First-principles data

formula, symmetry, theory, lowest zone-centre optic mode frequency (negative when imaginary) [cm^-1]
Co7Cu, Fm-3m, PBEsol, 122.1